Formula & Case & Functional & Remark & Distance between the sulfur solute and its closest titanium neighbor [Å] & Distance between the sulfur solute and its closest silicon neighbor [Å] & S solute charge from Bader analysis [e] & Voronoi polyhedral volume of the S solute atom [Å³] \\
\hline
S-for-Si substitutional defect at the coincidence heterointerface between C54 TiSi$_{2}$(001) and N-terminated TiN(111) & most stable site, one solute atom per 1.38 nm², matched at 7:19 surface cells, rotated by 4.2°, TiN strained by -3.1% and -3.6%, with a the shortest axis and c the longest & r²SCAN & an idealized interface, with no sites tried inside the TiN & 2.38 & 2.86 & -1.22 & 15.8 \\